Calculated properties

Compound, Case, Theory, Remark, Result
InGaZnO4 quenched into the amorphous state at 3 K ps⁻¹, "Ga atom (neighbours O at 1.88, 1.91, 2.06 and 2.08 Å; H at 1.60 Å; nearest metal Ga at 3.05 Å; 1.58 Å from the defect) at an O vacancy holding two H (charge 0; as two H on metals; the missing O was bonded to 3 Ga; nearest metals Ga at 1.6 Å, Ga at 2.1 Å, Ga at 2.8 Å, Ga at 2.9 Å and Zn at 3.3 Å)", HSE06 on r²SCAN geometries, such values missed their lab check; a learned potential made the glass; includes a lasting rearrangement of the glass, ⁷¹Ga quadrupolar coupling constant C_Q -25.9 MHz; η (EFG) 0.30
amorphous In-Ga-Zn oxide (In:Ga:Zn = 2:2:1), "Ga atom (bonded to 5 O; 2.84 Å from the defect) at interstitial H (charge +1; as a hydroxyl; nearest metals Ga at 2.4 Å, In at 2.5 Å, Ga at 2.7 Å, Ga at 2.8 Å and In at 3.2 Å)", LAK on r²SCAN geometries, such values missed their lab check; a learned potential made the glass, ⁷¹Ga quadrupolar coupling constant C_Q -12.5 MHz
amorphous indium gallium zinc oxide with an atomic ratio of In:Ga:Zn = 2:1:2, "Ga atom (bonded to 4 O; 3.61 Å from the defect) at an O vacancy (charge +2; the missing O was bonded to 1 In and 3 Zn; nearest metals Zn at 1.8 Å, Zn at 2.7 Å, In at 3.1 Å, Zn at 3.5 Å and Ga at 3.6 Å)", HSE06 on r²SCAN geometries, such values missed their lab check; a learned potential made the glass; includes a lasting rearrangement of the glass, ⁷¹Ga quadrupolar coupling constant C_Q -11.7 MHz
amorphous indium gallium zinc oxide with an atomic ratio of In:Ga:Zn = 2:1:1, "Ga atom (bonded to 4 O; 3.88 Å from the defect) at interstitial H (charge +1; as a hydroxyl; nearest metals Zn at 2.3 Å, Zn at 2.3 Å, In at 2.6 Å, Ga at 2.8 Å and In at 3.0 Å)", r2SCAN, such values missed their lab check; a learned potential made the glass, ⁷¹Ga quadrupolar coupling constant C_Q 22.9 MHz; η (EFG) 0.67
amorphous GaZnO_x (Ga/Zn = 5/1), "Ga atom (bonded to 4 O at 1.82 to 1.90 Å), melt-quench model no. 2, without defects", r2SCAN, such values missed their lab check; a learned potential made the glass, ⁷¹Ga quadrupolar coupling constant C_Q -23.0 MHz; η (EFG) 0.87
amorphous In-Ga oxide (In:Ga = 1:1), "Ga atom (bonded to 5 O at 1.85 to 2.00 Å), defect-free, quenched sample 4", r²SCAN with semicore states, such values missed their lab check; a learned potential made the glass, ⁷¹Ga quadrupolar coupling constant C_Q -15.2 MHz
amorphous In-Ga-Zn oxide (In:Ga:Zn = 1:2:1), "Ga atom (neighbours O at 1.82, 1.82, 1.85 and 1.90 Å; nearest metal Zn at 2.70 Å; 3.07 Å from the defect) at interstitial H (charge +1; as a hydroxyl; nearest metals Zn at 2.4 Å, Zn at 2.5 Å, Zn at 2.7 Å, Ga at 3.1 Å and Ga at 3.1 Å)", r2SCAN, such values missed their lab check; a learned potential made the glass, ⁷¹Ga quadrupolar coupling constant C_Q -18.9 MHz; η (EFG) 0.24
amorphous indium gallium zinc oxide with an atomic ratio of In:Ga:Zn = 1:3:2, "Ga atom (bonded to 4 O at 1.80 to 1.89 Å) (the 3rd highest in coupling of 4 such), melt-quench model no. 4, without defects", HSE06 on r²SCAN geometries, such values missed their lab check; a learned potential made the glass, ⁷¹Ga quadrupolar coupling constant C_Q -19.2 MHz
amorphous GaZnO_x (Ga/Zn = 2/1), "Ga atom (neighbours O at 1.83, 1.84 and 1.91 Å; H at 1.55 Å; nearest metal Zn at 3.05 Å; 1.55 Å from the defect) at an O vacancy holding two H (charge 0; as two H on metals; the missing O was bonded to 3 Ga; nearest metals Ga at 1.9 Å, Ga at 2.0 Å, Ga at 2.4 Å, Ga at 3.3 Å and Ga at 3.4 Å)", HSE06 on r²SCAN geometries, such values missed their lab check; a learned potential made the glass, ⁷¹Ga quadrupolar coupling constant C_Q -18.9 MHz; η (EFG) 0.75
amorphous In-Ga oxide (In:Ga = 3:1), "Ga atom (bonded to 5 O; 4.00 Å from the defect) at interstitial H (charge +1; as a hydroxyl; nearest metals Ga at 2.4 Å, In at 2.5 Å, Ga at 2.5 Å, In at 2.6 Å and In at 3.3 Å)", HSE06 on r²SCAN geometries, such values missed their lab check; a learned potential made the glass, ⁷¹Ga quadrupolar coupling constant C_Q -15.0 MHz
non-crystalline Ga2O3, "Ga atom (bonded to 5 O; 2.94 Å from the defect) at an O vacancy holding one H (charge -1; as H on metal; the missing O was bonded to 3 Ga; nearest metals Ga at 1.8 Å, Ga at 1.9 Å, Ga at 2.4 Å, Ga at 3.3 Å and Ga at 3.6 Å)", r2SCAN, "such values missed their lab check; a learned potential made the glass; metals trap two of the electrons, and in HSE06 such forms are almost never as stable as charge +1", ⁷¹Ga quadrupolar coupling constant C_Q 12.9 MHz; η (EFG) 0.29
amorphous In-Ga oxide (In:Ga = 1:5), "Ga atom (bonded to 6 O; 3.52 Å from the defect) at interstitial H (charge -1; as H on metal; nearest metals Ga at 1.6 Å, In at 2.5 Å, Ga at 3.0 Å, Ga at 3.2 Å and Ga at 3.5 Å)", r2SCAN, such values missed their lab check; a learned potential made the glass; usually not the lowest form at this charge, ⁷¹Ga quadrupolar coupling constant C_Q -12.7 MHz; η (EFG) 0.80
amorphous In-Ga-Zn oxide (In:Ga:Zn = 3:1:2), "Ga atom (bonded to 4 O; 3.35 Å from the defect) at an O vacancy holding one H (charge -1; as H on metal; the missing O was bonded to 1 In, 1 Ga and 2 Zn; nearest metals Zn at 1.9 Å, Ga at 1.9 Å, Zn at 2.4 Å, In at 3.2 Å and Ga at 3.4 Å)", r2SCAN, "such values missed their lab check; a learned potential made the glass; it may ionize in a larger cell; metals trap two of the electrons, and in HSE06 such forms are almost never as stable as charge +1", ⁷¹Ga quadrupolar coupling constant C_Q -14.6 MHz; η (EFG) 0.20
amorphous indium gallium zinc oxide with an atomic ratio of In:Ga:Zn = 5:1:3, "Ga atom (bonded to 4 O at 1.85 to 1.93 Å), melt-quench model no. 2, without defects", r²SCAN with semicore states, such values missed their lab check; a learned potential made the glass, ⁷¹Ga quadrupolar coupling constant C_Q -11.5 MHz
amorphous InGaO_x (In/Ga = 1/2), "Ga atom (bonded to 5 O; 3.60 Å from the defect) at an O vacancy holding two H (charge +2; as one H on metal and a hydroxyl; the missing O was bonded to 4 Ga; nearest metals Ga at 1.8 Å, Ga at 2.0 Å, Ga at 2.2 Å, Ga at 2.2 Å and Ga at 3.3 Å)", r2SCAN, such values missed their lab check; a learned potential made the glass, ⁷¹Ga quadrupolar coupling constant C_Q -22.8 MHz; η (EFG) 0.52
amorphous In-Ga-Zn oxide (In:Ga:Zn = 2:3:1), "Ga atom (bonded to 4 O; 2.87 Å from the defect) at interstitial H (charge +1; as a hydroxyl; nearest metals Ga at 2.4 Å, In at 2.4 Å, Zn at 2.5 Å, Ga at 2.6 Å and Ga at 2.9 Å)", r2SCAN, such values missed their lab check; a learned potential made the glass, ⁷¹Ga quadrupolar coupling constant C_Q -21.2 MHz; η (EFG) 0.05
amorphous indium gallium zinc oxide with an atomic ratio of In:Ga:Zn = 1:4:1, "Ga atom (bonded to 5 O; 3.72 Å from the defect) at an O vacancy (charge +2; the missing O was bonded to 1 In and 2 Ga; nearest metals In at 2.2 Å, Ga at 2.7 Å, Ga at 2.8 Å, In at 3.3 Å and Ga at 3.5 Å)", LAK on r²SCAN geometries, such values missed their lab check; a learned potential made the glass, ⁷¹Ga quadrupolar coupling constant C_Q -13.8 MHz
amorphous Ga-Zn oxide (Ga:Zn = 1:1), "Ga atom (bonded to 4 O; 3.09 Å from the defect) at an O vacancy (charge 0; the missing O was bonded to 1 Ga and 2 Zn; nearest metals Ga at 1.4 Å, Zn at 1.6 Å, Zn at 2.2 Å, Ga at 3.1 Å and Ga at 3.5 Å)", r2SCAN, such values missed their lab check; a learned potential made the glass, ⁷¹Ga quadrupolar coupling constant C_Q 17.2 MHz; η (EFG) 0.29
amorphous indium gallium zinc oxide with an atomic ratio of In:Ga:Zn = 4:1:1, "Ga atom (bonded to 5 O at 1.93 to 1.99 Å), melt-quench model no. 1, without defects", HSE06 on r²SCAN geometries, such values missed their lab check; a learned potential made the glass, ⁷¹Ga quadrupolar coupling constant C_Q 17.4 MHz
amorphous indium gallium zinc oxide with an atomic ratio of In:Ga:Zn = 1:1:2, "Ga atom (bonded to 4 O at 1.83 to 1.97 Å), melt-quench model no. 5, without defects", r²SCAN with semicore states, such values missed their lab check; a learned potential made the glass, ⁷¹Ga quadrupolar coupling constant C_Q 16.0 MHz
amorphous indium gallium zinc oxide with an atomic ratio of In:Ga:Zn = 2:1:3, "Ga atom (bonded to 4 O at 1.77 to 1.90 Å), melt-quench model no. 2, without defects", LAK on r²SCAN geometries, such values missed their lab check; a learned potential made the glass, ⁷¹Ga quadrupolar coupling constant C_Q -15.0 MHz